Computed values

1. ZnRbP (P6$_3$/mmc, no. 194): DFT-PBEsol lowest optical phonon at the zone centre (negative if imaginary) 55.14 cm⁻¹
2. FeAc$_2$LiO$_6$ (Fm$\bar{3}$m, no. 225), neutral iron antisite on the lithium site, supercell size: 40 atoms: DFT-r2SCAN (remark: not the ground state) computed widest gap near the Fermi level 0.276 eV, computed gap between filled and empty levels 0.000 eV
3. GaGe$_2$Bi (I$\bar{4}$2d, no. 122), (110) surface plane, 8.5 Å thick film: TM computed band gap 0.00 eV
4. AlSc$_4$YN$_6$ (Cm, no. 8), neutral yttrium antisite on the scandium site (site 2 of 4), 24-atom supercell, referenced to the pure elements: SevenNet-0 (machine-learned potential) formation energy 0.94 eV
5. Sc$_6$GeTe$_3$S$_2$ (C2, no. 5): DFT-r2SCAN volume 22.1 Å³/atom
6. AgAu$_2$Nb (R3m, no. 160): DFT-PBEsol density of states within about 0.2 eV of the Fermi level 0.631 states/eV per atom, mean Fermi velocity 5.170 10⁵ m/s, shear modulus (Hill average) 18.92 GPa, Young's modulus (Hill average) 54.58 GPa, elastic constant C11 175.9 GPa, elastic constant C12 165.2 GPa
7. Y$_4$SiAs$_2$Se (I$\bar{4}$m2, no. 119), antimony atom occupying a selenium lattice site, 1 out of 8: r2SCAN+SOC density of states within about 0.4 eV of the Fermi level 0.212 states/eV per atom
8. AlNbC (P4/nmm, no. 129), (110) surface plane, 6.6 Å thick film: DFT-HSE06 (remark: doubtful: it includes the strain energy of another functional's geometry) surface energy 1.13 J/m2